- AlB3P2As2 [P3m1, trigonal], (0001) plane strained biaxially by -2%: PET-OMat-S (machine-learned potential) (remark: without LO-TO splitting) top optical phonon 733 cm⁻¹
- ZrTiSi [P-62m]: PET-OMat-S (machine-learned potential) elastic constant C44 91.01 GPa, Poisson's ratio (Hill average) 0.268, longitudinal speed of sound in a polycrystal 6.508 km/s, transverse speed of sound in a polycrystal 3.666 km/s, elastic Debye temperature 466.2 K
- CdZn3W4O16 [P2], +2% biaxial strain in the (100) plane: r2SCAN lattice constant a 6.708 Å, lattice constant b 5.899 Å, lattice constant c 7.064 Å, density 7.728 g/cm³, mean distance to the nearest neighbour 1.875 Å, shortest distance from O to its first shell of neighbours 1.781 Å
- RbMgN3O6 [R3]: SevenNet-0 (machine-learned potential) elastic constant C44 13.64 GPa, Poisson's ratio (Hill average) 0.294, longitudinal speed of sound in a polycrystal 3.836 km/s, transverse speed of sound in a polycrystal 2.072 km/s, elastic Debye temperature 286.4 K